DFT-HSE06 gives ordered MgTe<sub>0.5</sub>S<sub>0.5</sub> (Cm, No. 8) (remark: doubtful: it includes the strain energy of another functional's geometry) a mixing enthalpy with respect to F-43m MgTe and F-43m MgS of 35.49 meV per atom.